wurtzite AlP (P63mc, hexagonal), (11-20) surface plane, film thickness 15.4 Å | LDA | IP 5.82 eV
WMoS3Se, free-standing 2D crystal | r2SCAN+rVV10 (remark: doubtful) | IP 5.70 eV
TiVO4 (Imm2), (010) surface, 3.8 Å film | r²SCAN (remark: doubtful) | IP 4.97 eV
MgPb2S2Se (P3m1, trigonal), (11-20) surface plane, film thickness 10.1 Å | r²SCAN | IP 4.76 eV
Ba2MgB2S6 (C2/m, monoclinic), (100) surface plane, film thickness 14.9 Å | rSCAN | IP 4.49 eV
Cs2ThI6 (Fm-3m, cubic), (111) surface plane, film thickness 6.9 Å | r²SCAN | IP 6.25 eV
BeZn2Te3, (100)-oriented slab, parent-cubic {110} orientation, thickness of about 8 Å, with replacement of the outermost tellurium by selenium | TASK | IP 5.66 eV
K2Li2SnTe4, (110)-oriented slab, approximately 9 Å thick, indexed in the unit cell of the ordered structure | HSE | IP 6.08 eV
Hf2ZrS3Se3 (P31m, trigonal), free-standing 2D crystal, N = 3 layers | r2SCAN+D3(BJ) (remark: doubtful) | IP 6.18 eV
Cd2OSe (Pnma, orthorhombic), (100) surface plane, film thickness 15.0 Å | HSE | IP 5.31 eV
Sr2LuNbO6 double perovskite, (010) surface plane, film thickness 8.7 Å | r2SCAN+D3(BJ) | IP 5.81 eV
CuGa2AsSe2 (Cmc21), (100) surface, 11.9 Å film | HSE | IP 5.04 eV
Tl2Se5 (C2/m, monoclinic), (110) surface plane, film thickness 12.3 Å | GGA-PBEsol (remark: doubtful: this method may have relaxed the cell to another structure than the given one) | IP 4.39 eV
ZnSiO3 (Pnma, orthorhombic), (100) surface plane, film thickness 9.8 Å | r²SCAN | IP 6.62 eV
Sc5GaN6 (C2/m), (010) surface, 4.7 Å film | HSEsol | IP 3.46 eV
KCd2Zn2As3 (R-3m, rhombohedral), (11-20) surface plane, film thickness 6.3 Å | SG4 | IP 4.23 eV
ScSe2, Ti_Sc in a sheet, site fraction 1/12 | HISS | IP 6.40 eV
RbKCd2As2 (P-3m1, trigonal), (11-20) surface plane, film thickness 4.5 Å | HSE | IP 3.22 eV
LiCaAs (P4/nmm, tetragonal), (100) surface plane, film thickness 10.5 Å | r²SCAN (remark: doubtful: the cell, or its vacuum, may be too small for this result) | IP 2.97 eV
Ga4AlN3P2 (C2, monoclinic), (100) surface plane, film thickness 15.4 Å | r²SCAN | IP 5.61 eV
antiferroelectric NaCN, (001) surface plane, film thickness 14.6 Å | LDA | IP 7.20 eV
KRhSe2 (P-3m1), (11-20) surface, 9.6 Å film | WC | IP 3.50 eV
CsMgI3 (P63/mmc, hexagonal), (10-10) surface plane, film thickness 21.1 Å | GGA-PBEsol | IP 5.28 eV
Ag2InGaTe4 (I-42m), (100) surface, 6.3 Å film | r2SCAN+D3(BJ)-ATM | IP 5.00 eV